Calculated properties

Ba2SnS4 (Ama2, #40) by DFT-PBEsol => theoretical band gap 2.41 eV
K2HgSiSe4 (I-42m, #121), +1.2% axial strain in the [001] direction by DFT-r2SCAN (remark: without LO-TO splitting) => highest zone-center phonon frequency 396 cm⁻¹
Pb2Sn2SSe3 (Pmm2), +0.75% uniaxial strain along [010] by DFT-r2SCAN (remark: without LO-TO splitting) => highest zone-center phonon frequency 195 cm⁻¹
CsRb4I5 (Immm) by DFT-PBEsol => bulk modulus 11 GPa
TaMoCoPt (P-1, #2) by DFT (LDA) => theoretical band gap 0.00 eV
CaGeN (P4/nmm, #129), +3% axial strain in the [001] direction by DFT-HSE06 => lowest optical phonon at the zone centre (negative if imaginary) 127.8 cm⁻¹
HgZn4Se4Te (Imm2) by TM => mean electron effective mass 0.07 electron masses
GaBiO4 (Cmmm, #65) by BEEF-vdW => volume 12.4 Å³ per atom
GaAl2As3 (P3m1), +2% biaxial strain in the (10-10) plane, other dimensions held by HLE16 => theoretical smallest direct gap 1.133 eV
CdHgZn2Te4 (Cm, #8), +2% axial strain in the [100] direction by DFT (LDA) => energy relative to the unstrained cell 2.469 meV/atom, uniaxial stress, positive in tension 1.309 GPa
NaLi2WO3F3 (R3) by DFT-PBEsol => bulk modulus 54 GPa
CuNiO2 (C2/m, #12), (001) biaxial strain, ε = -1% by r2SCAN+rVV10 (remark: doubtful) => net magnetic moment 0.25 μB per atom
LiZnSbO4 (I-4) by DFT-r2SCAN => formation energy -1.63 eV per atom
Al4AsS3 (I4/mmm), +3.6% uniaxial strain along [001], other dimensions held by CHGNet 0.3.0 (machine-learned potential) => lowest optical phonon at the zone centre (negative if imaginary) -360.5 cm⁻¹
SrCaPb2O6 (Pmc2_1, #26) by SevenNet-l3i5 (machine-learned potential) => formation energy -1.74 eV per atom
NiAuCu2 (R3m, #160) by EAM (force field) => lowest optical phonon at the zone centre (negative if imaginary) 51.74 cm⁻¹
silicon(IV) selenide (I-42d, #122) by DFT-r2SCAN => mean electron effective mass 0.51 electron masses
NbRu3 (R-3m, #166) by DFT-r2SCAN => volume 14.5 Å³ per atom
Mg2Cd3S5 (Imm2), +2% biaxial strain in the (100) plane by DFT (LDA) => energy relative to the unstrained cell 5.389 meV/atom, mean in-plane stress, positive in tension 1.853 GPa
Pb2CuO4 (I4/mmm, #139) by MACE-MPA-0 (machine-learned potential) => formation energy -0.86 eV per atom
CdBiAs (P3m1) by DFT-HSE06 => theoretical band gap 0.00 eV
Ga3PAs2 (I-4m2) by DFT (LDA) => volume 21.5 Å³ per atom
Fe2Cu3 (I4/mmm, #139) by DFT-PBEsol => elastic constant C13 153.5 GPa, elastic constant C33 230.9 GPa, elastic constant C44 111.7 GPa, largest spin moment on one atom 2.526 μB, Poisson's ratio (Hill average) 0.330, longitudinal speed of sound in a polycrystal 5.388 km/s
Cu2CdHfSe2Te2 (Fmm2, #42) by rev-vdW-DF2 => theoretical band gap 0.66 eV